First-principles data

Compound & Case & Method & Remark & NQCC C_Q for ¹⁷O [MHz] \\
\hline
non-crystalline InGaZnO4 & O atom (bonded to 1 In, 1 Ga and 2 Zn; 2.53 Å from the defect) at interstitial H (charge +1; as a hydroxyl; nearest metals Ga at 2.4 Å, Zn at 2.5 Å, Zn at 2.7 Å, Zn at 2.8 Å and Ga at 2.9 Å) & LAK on r2SCAN geometries & such values missed their lab check; a learned potential made the glass; includes a lasting rearrangement of the glass & -2.99 \\